DFT results

Compound & Space group & System & Functional & Result \\
\hline
Nb1 S3 Se1 Sn1 & Pm, #6 & - & r2SCAN+rVV10 & lattice constant a 5.891 Å; lattice constant b 3.594 Å; c 6.523 Å; density 4.650 g/cm3; average nearest-neighbour interatomic distance 2.486 Å; average distance from S to the nearest atom 2.449 Å \\
indium vanadate & Cmcm, #63 & vanadium-site selenium ($\mathrm{Se_{V}}$), sublattice concentration 1/6 & hybrid DFT (HSE06) & lattice constant a 5.808 Å; lattice constant b 8.445 Å; c 6.690 Å; average distance from the dopant site to its 4 nearest neighbors 1.751 Å; per-atom volume change ΔV/V$_{0}$ 0.370 % \\